Simulation summary

## monoclinic ZrVO₄ (P2/c), double counting: following, bands: r2scan, kelvin: 1200
r2SCAN+DMFT at 1200 K, paramagnetic results
maximum persistent local magnetic moment along one axis in the paramagnetic state (DMFT): 0.98 μB
largest instantaneous local magnetic moment along one axis from DMFT: 1.52 μB